Computed values

crystal	symmetry	method	ZnGeO3–ZnSnO3 mixing energy (R-3 endmembers as reference) [meV per atom]	m_h* (harmonic average over directions) [m₀]
Zn2SnGeO6	No. 146	PBE	10.05	2.296